{"formula": "Cs adatom on a free-standing GaSe monolayer containing a single top-layer Se vacancy", "case": "at the highest point of the minimum-energy path through the sheet", "xc": "r2SCAN+rVV10", "deformation energy of the sheet [eV]": 5.41}